First-principles data

InB4P3Sb2 in R3m, no. 160 by r2SCAN -> spectral reflectance at 589 nm 32.69 %, 589 nm refractive index 3.664, extinction coefficient k at 589 nm 0.150, 193 nm refractive index 1.851, extinction coefficient k at 193 nm 2.947
CaMg2CdTe3Se in P1, no. 1 by PBEsol -> formation energy from the elements -0.93 eV per atom